Computed values

nickel palladium silicide (Ni$_2$Pd$_2$Si) [Cmm2, #35], m/n superlattice, m = 2, n = 2 by r²SCAN => mean Ni–neighbor distance (2 nearest neighbors) 2.324 Å